The (100) surface of Sr2NF (space group Fd-3m) (ending in Sr over NF) was studied in r²SCAN, where its outward relaxation of surface Sr atoms relative to the slab center equals -0.05 Å.
Within r²SCAN, Ga on Si's site next to interstitial Li in α-quartz SiO2 (space group P3221) (remark: Ga_Si–Li_i can rearrange into a lower defect) is found to have a binding energy for (Ga_Si-Li_i)^{+} from Ga_Si^{0} + Li_i^{+} (positive means attraction) of 0.47 eV and a binding energy for (Ga_Si-Li_i)^{0} from Ga_Si^{-} + Li_i^{+} (positive means attraction) of 1.37 eV.
Within HSE, the (001) surface of YAsTe (space group Pnma) (Y-terminated, with Te beneath, from the bulk band edges) is found to have an IP of 4.5 eV.
The (100) surface of Rb2GeB4O9 (space group P21) (terminated by O (out of BO), with B, O, O, BO, O, 2 O, BO, B (out of BO) and Rb3Ge2O2 beneath, from the bulk band edges) was studied in HSE, where its electron affinity equals 1.4 eV.
The point defect Va_Be in La3BeAlS7 (space group P63) was studied in r2SCAN with HSE06 band edges (remark: further charges may be stable), where its trap level Et − Ev (4+/2+) equals 0.54 eV, its trap depth Ec − Et (4+/2+) equals 2.47 eV, its trap level Et − Ev (2+/0) equals 0.84 eV, its trap depth Ec − Et (2+/0) equals 2.17 eV, its trap level Et − Ev (0/2-) equals 1.16 eV and its trap depth Ec − Et (0/2-) equals 1.85 eV.
Al migration by the interstitial mechanism in HfO2 (monoclinic, charge +3) was studied in RPA+ on r2SCAN's orbitals (remark: this method missed its lab check), where its activation energy for migration in the (1 0 0) plane equals 2.57 eV.
The point defect As_Ge in Ge (in the growth that favours it most) was studied in r2SCAN with HSE06 band edges (remark: further charges may be stable), where its defect formation energy ΔHD,q (q = +1, EF = EV) equals 0.22 eV, its defect formation energy ΔHD,q (q = 0, EF = EV) equals 0.98 eV and its defect formation energy ΔHD,q (q = -1, EF = EV) equals 2.29 eV.
Within r2SCAN+rVV10, the (10-11) surface of SrCd2As2 (space group P-3m1) (Cd-terminated, with As beneath) is found to have an outward relaxation of surface Cd atoms relative to the slab center of -0.50 Å.